Q: What does RPBE on rescaled r2SCAN geometries give for an isolated 0.84 nm thick (001) slab of orthorhombic nickel monosilicide (Pnma) (12-atomic-layer slab, Si-terminated on both sides, unrelaxed spacing of 0.59 Å to the subsurface Ni layer, ordered F adlayer of 5.9 atoms/nm² on the top surface)?
A: The density of states at the Fermi level (per atom of the conductor) is 0.470 states/(eV atom).

Task: estimate the RPBE + Boltzmann transport with electron-phonon scattering result for K (Fm-3m) (remark: the same calculation in r2SCAN missed its lab check on Hall coefficients for a constant mean free path).
Answer: ordinary weak-field Hall coefficient at 295 K (negative if electron-like) -5.05 ×10⁻¹⁰ m³/C and phonon-limited Hall mobility at 295 K 75 cm²/(V s)

Q: What does r2SCAN give for heavily doped β-Ga<sub>2</sub>O<sub>3</sub> (C2/m) in which H occupies 1.11% of the O positions (N_H = 6.3×10²⁰ cm⁻³) (periodic array of neutral dopants, site beside 3 Ga (1 of them tetrahedral), at the undoped r2SCAN lattice, a competing form, moved to the site beside 3 Ga (2 of them tetrahedral), site symmetry m) (remark: not checked against measurements)?
A: The energy relative to the preferred form with site symmetry m is 0.18 eV, the mean nearest-neighbor distance of H is 1.970 Å, the shortest nearest-neighbor distance of H is 1.727 Å, the longest nearest-neighbor distance of H is 2.457 Å and the displacement of H from the lattice site is 0.30 Å.

Task: estimate the HISS result for substitutional Cl at the O site in a-InGaZnO with In:Ga:Zn = 1:2:1 (O site with d(O–Zn) = 1.99 Å, d(O–In) = 2.16, 2.23 Å and d(O–Ga) = 2.18 Å in the defect-free cell, ε<sub>F</sub> at CBM, μ = ½E(Cl<sub>2</sub>) and ½E(O<sub>2</sub>)) (remark: a learned potential made the glass; not checked against measurements; one site in one model; includes a lasting rearrangement of the glass).
Answer: formation energy (charge -1) 1.88 eV

Q: What does PBEsol give for O<sub>i</sub> migration in fcc aluminium (path: the lowest for long-range travel) (remark: this method missed its lab check)?
A: The lowest principal value of the saddle's elastic dipole less the ground state's orientation average (positive if it expands the crystal) is -1.2 eV, the middle principal value of the saddle's elastic dipole less the ground state's orientation average (positive if it expands the crystal) is 1.7 eV and the highest principal value of the saddle's elastic dipole less the ground state's orientation average (positive if it expands the crystal) is 2.7 eV.

Q: What does rev-vdW-DF2//r2SCAN+rVV10 give for the reaction N-H* + Hf(MeCp)2Me2 → N-Hf(MeCp)2Me* + CH4 (Hf(MeCp)2Me2 = dimethylbis(methylcyclopentadienyl)hafnium) at a full inhibitor layer of acetic acid (bound by AcOH + NH2* → C2H3O2* + NH3; 4.3 per nm²) on amorphous Si3N4 with 4.3 NH2 and 4.3 NH per nm² (1.16 nm² cell) (remark: not checked against measurements; its edge-sharing tetrahedra may be unusually reactive; one patch of a glass that a learned potential made; the slab has a lower form)?
A: The transition-state energy (relative to the separated reactants) is 1.87 eV, the activation barrier (from the adsorbed state) is 2.70 eV and the shift of the transition-state energy by the inhibitor (inhibited less uninhibited surface, each at its best site) is 1.64 eV.

Task: estimate the ωB97M-V//r2SCAN+rVV10 result for MoOCl<sub>4</sub> on fluorinated α-Al<sub>2</sub>O<sub>3</sub>(0001) with 15.3 bridging F/nm² (undissociated, 0.73 molecules/nm²) (remark: not checked against measurements).
Answer: adsorption energy (negative if bound) -0.51 eV

Q: What does r2SCAN+rVV10 give for a substrate-free ZrO<sub>2</sub> film with a thickness of 8 cation layers, cut parallel to the (011) plane of the polar Pca21 crystal (polar axis [001], positive face: F⁻ added, negative face: O → F, 1 each per 38 Å²) (remark: not checked against measurements)?
A: The mean bond length in cation layer 1 (counted from the polarization's positive face) is 2.084 Å, the mean bond length in cation layer 2 (counted from the polarization's positive face) is 2.142 Å, the mean bond length in cation layer 3 (counted from the polarization's positive face) is 2.151 Å, the mean bond length in cation layer 4 (counted from the polarization's positive face) is 2.148 Å, the mean bond length in cation layer 5 (counted from the polarization's positive face) is 2.147 Å and the mean bond length in cation layer 6 (counted from the polarization's positive face) is 2.145 Å.

Task: estimate the r2SCAN ΔSCF result for amorphous indium gallium zinc oxide with an atomic ratio of In:Ga:Zn = 4:2:3 (undefected host, quenched structure no. 4) (remark: such values missed their lab check; a learned potential made the glass).
Answer: change in the mean binding-energy difference O 1s less In 3d (relative to crystalline In2O3) 0.10 eV, change in the mean binding-energy difference O 1s less Ga 2p (relative to crystalline β-Ga2O3) -0.34 eV and change in the mean binding-energy difference O 1s less Zn 2p (relative to crystalline ZnO) -0.36 eV

Q: What does PBE0-D3(BJ)//ωB97X-D3(BJ) give for gaseous CH2BrI (name: bromoiodomethane) (remark: not checked against measurements)?
A: The adiabatic ionization energy (the cation is rearranged) is 9.34 eV, the adiabatic electron affinity (the anion is in loosely held pieces) is 1.16 eV and the anion vertical detachment energy (the anion is in loosely held pieces) is 3.18 eV.

Q: What does ωB97M-V//ωB97X-D3(BJ) give for the gas-phase reaction e + CF<sub>3</sub>CH<sub>2</sub>CHF<sub>2</sub> → CHF<sub>2</sub>CH<sub>2</sub>CF<sub>2</sub> + F⁺ + 2e (parent molecule: 1,1,1,3,3-pentafluoropropane)?
A: The thermochemical threshold energy at 0 K is 22.85 eV.

Q: What does r2SCAN give for a Ga atom (bonded to 4 O; 3.13 Å from the defect) at interstitial H (charge -1; as H on metal; nearest metals In at 1.7 Å, Ga at 3.1 Å, Ga at 3.5 Å, Zn at 3.7 Å and Ga at 3.7 Å) in amorphous InGaZnO4 of low density (5.24 g/cm³) (remark: such values missed their lab check; a learned potential made the glass; usually not the lowest form at this charge)?
A: The quadrupole coupling C_Q of ⁷¹Ga is 17.1 MHz and the field-gradient asymmetry η is 0.33.

Task: estimate the transition-state theory with Eckart tunneling on PBE0-D3(BJ)//ωB97X-D3(BJ) result for the gas-phase reaction Hf(CH3O)3Cp + Si(OH)2(OSiH3)2 → Hf(OSi(OH)(OSiH3)2)(CH3O)3 + CpH (second reactant: a molecular model of a geminal silanol; surface modeled: silica) (remark: not checked against measurements).
Answer: log10 of the rate constant in cm³ molecule⁻¹ s⁻¹ (100 °C, high-pressure limit) -20.2, log10 of the rate constant in cm³ molecule⁻¹ s⁻¹ (200 °C, high-pressure limit) -19.9, log10 of the rate constant in cm³ molecule⁻¹ s⁻¹ (300 °C, high-pressure limit) -19.6 and log10 of the rate constant in cm³ molecule⁻¹ s⁻¹ (400 °C, high-pressure limit) -19.4

Task: estimate the r2SCAN+rVV10//rev-vdW-DF2 result for the reaction Rh(EtCp)(chd)(g) → Rh(s) + 35/4 C(s) + 17/4 CH4(g) (chd: 1,3-cyclohexadiene) (remark: this method missed its lab check, putting depositions too far uphill).
Answer: electronic reaction energy -5.25 eV, reaction free energy with each gas at 1 bar (200 °C) -7.40 eV, reaction free energy with each gas at 1 bar (300 °C) -7.79 eV and reaction free energy with each gas at 1 bar (400 °C) -8.17 eV

Q: What does r2SCAN give for the polar o-phase of HfO<sub>2</sub> (Pca2₁) ((011) film, equibiaxial strain -3% (tensile positive)) (remark: not checked against measurements)?
A: The lattice constant a is 5.089 Å, the lattice constant b is 5.040 Å and the lattice constant c is 5.046 Å.

Q: What does transition-state theory on ωB97M-V//r2SCAN+rVV10 give for the reaction O-H* + Ru(EtCp)2 → O-Ru(EtCp)* + EtCpH (Ru(EtCp)2 = bis(ethylcyclopentadienyl)ruthenium) at a full inhibitor layer of 1,3-dimethylimidazol-2-ylidene (bound by IMe + H* → C5H9N2*; 0.7 per nm²) on amorphous SiO2 with 4.1 OH per nm² (1.45 nm² cell, gas at 10 Pa) (remark: not checked against measurements; one patch of a glass that a learned potential made; the slab has a lower form; with estimated vibrations)?
A: The Arrhenius activation energy of the reaction from the adsorbed state (250 °C) is 2.44 eV, the log10 of the rate constant of the reaction from the adsorbed state in s⁻¹ (250 °C) is -12.4, the log10 of the reverse rate constant in s⁻¹ (250 °C) is 3.8, the Arrhenius activation energy of desorption of the gaseous product (250 °C) is 1.60 eV, the log10 of the rate constant of desorption of the gaseous product in s⁻¹ (250 °C) is 2.4 and the log10 of the forward rate per site in s⁻¹, ignoring the reverse reaction (250 °C) is -16.5.

Q: What does PBE0-D3(BJ)//ωB97X-D3(BJ) give for the Nb(NH<sub>2</sub>)<sub>2</sub>⁺ + O + 2e⁻ channel in electron ionization of gaseous NbO(NH<sub>2</sub>)<sub>2</sub> (remark: not checked against measurements)?
A: The thermochemical threshold energy at 0 K is 13.92 eV.

Q: What does HSE06 on r2SCAN geometries give for a Zn atom (bonded to 4 O; 3.11 Å from the defect) at an O vacancy holding one H (charge -1; as H on metal; the missing O was bonded to 2 Ga and 1 Zn; nearest metals Zn at 1.2 Å, Ga at 1.8 Å, Ga at 2.2 Å, Zn at 3.1 Å and Zn at 3.6 Å) in amorphous In-Ga-Zn oxide (In:Ga:Zn = 1:3:2) (remark: such values missed their lab check; a learned potential made the glass; metals trap two of the electrons, and in HSE06 such forms are almost never as stable as charge +1; includes a lasting rearrangement of the glass)?
A: The quadrupole coupling C_Q of ⁶⁷Zn is 28.6 MHz.

Task: estimate the r2SCAN+rVV10//rev-vdW-DF2 result for loss of one Cl atom from adsorbed SiCl<sub>2</sub>N(CH<sub>3</sub>)<sub>2</sub> to the surface, forming SiClN(CH<sub>3</sub>)<sub>2</sub>* and Cl*, on Si-terminated NiSi<sub>2</sub>(111) (remark: not checked against measurements).
Answer: reaction energy (each species adsorbed separately) -0.39 eV

Q: What does r2SCAN give for hydrogen interstitial close to the amorphous HfO<sub>2</sub>/amorphous InGaZn<sub>4</sub>O<sub>7</sub> interface (d = 1.6 Å from interface 2 into a-InGaZn<sub>4</sub>O<sub>7</sub>, bonding: 1 O (q = +1), 1 Hf + 2 Zn (q = -1)) (remark: one site in one model; shallow levels aren't counted)?
A: The stable charge across the gap of amorphous InGaZn4O7 is 1 e.

Task: estimate the rev-vdW-DF2 result for the reaction Mo(CH2CHCH2)4(g) + 12 H2O2(g) → Mo(s) + 12 CO2(g) + 22 H2(g) (remark: this method missed its lab check, putting depositions too far uphill).
Answer: electronic reaction energy -30.92 eV, reaction free energy with each gas at 1 bar (200 °C) -47.07 eV, reaction free energy with each gas at 1 bar (300 °C) -49.57 eV and reaction free energy with each gas at 1 bar (400 °C) -52.10 eV

Task: estimate the r2SCAN + transition-state theory result for interstitial hydrogen in amorphous indium gallium oxide (In:Ga = 2:1) (structure 4, 180 atoms per cell) (remark: a learned potential made the glass; the activation energy is too high, to judge by measurements).
Answer: log10 of the defect's diffusivity in cm²/s (charge +1, at 100 °C) -19.1, log10 of the defect's diffusivity in cm²/s (charge +1, at 200 °C) -15.4, log10 of the defect's diffusivity in cm²/s (charge +1, at 300 °C) -13.1 and log10 of the defect's diffusivity in cm²/s (charge +1, at 400 °C) -11.4

Task: estimate the r2SCAN+rVV10 with HSE06 band edges + a hydrogenic model with r2SCAN's band mass result for interstitial C in alpha-GeTe (R3m) (remark: a lower state may be missing; spin-orbit coupling matters here, and is left out; this method missed its lab check).
Answer: transition level above valence band (0/-1) 0.00 eV, transition level below conduction band (0/-1) 0.72 eV, transition level above valence band (-1/-2) 0.00 eV and transition level below conduction band (-1/-2) 0.72 eV

Task: estimate the B2GP-PLYP-D3(BJ)//ωB97X-D3(BJ) result for gaseous HfCl(NH3) (name: amminechlorohafnium) (remark: not checked against measurements; a ground state's spin is unsure; more diffuse functions might bind the anion more).
Answer: adiabatic electron affinity 0.19 eV and anion vertical detachment energy 0.19 eV

Task: estimate the r2SCAN+rVV10 result for a substrate-free Hf<sub>0.5</sub>Zr<sub>0.5</sub>O<sub>2</sub> film with a thickness of 6 cation layers, cut parallel to the (011) plane of the polar Pca21 crystal (bare faces, alternately stacked Hf and Zr planes, polar direction parallel to c) (remark: not checked against measurements; it may have no barrier to the lower form; only metastable).
Answer: mean bond length of O bound to 2 cations (at the polarization's positive face) 2.01 Å, mean Bader charge of O bound to 2 cations (at the polarization's positive face) -1.25 e, mean bond length of O bound to 3 cations (at the polarization's positive face) 2.16 Å and mean Bader charge of O bound to 3 cations (at the polarization's positive face) -1.33 e

Task: estimate the r2SCAN result for hcp ruthenium (0001) surface with 7.9 oxygen atoms per square nanometer, deposited at random sites and annealed (mean value from 2 model surfaces, 101 Å² per periodic surface cell) (remark: not checked against measurements).
Answer: fraction of reflected electrons that keep their in-plane wavevector 0.19 and fraction of electrons reflected into another band 0.62

Q: What does rev-vdW-DF2//PBE0-D3(BJ) give for the gas-phase reaction HCN → CN + H?
A: The reaction enthalpy at 298 K is 526.4 kJ/mol.

Q: What does rev-vdW-DF2 give for CHCHCHCHCHC* → CHCHCH* + CHCHC* on Si-terminated tetragonal MoSi<sub>2</sub>(112) (remark: not checked against measurements)?
A: The reaction energy (each species adsorbed separately) is -0.02 eV.

Q: What does r2SCAN give for a Si dangling bond (backed by three Si) with added F near the interface of nitrided SiO2 on Si(001) (1.4 Å from interface 1 on the Si side) (remark: one site in one model; shallow levels aren't counted; a lower structure may be missing)?
A: The stable charge across the gap of Si is 0.00 e.

Q: What does PBEsol on rescaled r2SCAN geometries give for an isolated 1.21 nm thick (110) slab of cubic nickel monoaluminide (Pm-3m) (6-atomic-layer slab, ordered Cl adsorption on the top side at a coverage of 8.6 × 10¹⁴ atoms/cm²) (remark: not checked against measurements; the adsorbed atoms are so close that they probably repel and overlap)?
A: The adsorption energy per Cl atom (against ½ Cl2, negative if bound, without zero-point energy) is -1.73 eV.

Q: What does HSE06 on r2SCAN geometries give for shear displacement of 1/2[1-10] across the (111) slip plane in cubic aluminum monophosphide (F-43m) (shuffle set) (remark: not checked against measurements)?
A: The unstable stacking fault energy (relaxed only along the normal) is 1396 mJ/m².

Q: What does r2SCAN give for a Ga atom (bonded to 4 O; 3.93 Å from the defect) at an O vacancy (charge 0; the missing O was bonded to 2 In, 1 Ga and 1 Zn; nearest metals Zn at 1.8 Å, In at 1.8 Å, Ga at 2.3 Å, In at 2.6 Å and Zn at 3.3 Å) in amorphous indium gallium zinc oxide with an atomic ratio of In:Ga:Zn = 1:3:6 (remark: not checked against measurements; a learned potential made the glass; it may ionize in a larger cell; with the core hole its sign may differ)?
A: The initial-state Ga 1s binding-energy shift (relative to its element's mean in the defect-free film) is -0.21 eV and the initial-state Ga 1s binding-energy shift (relative to the same atom without the defect) is 0.22 eV.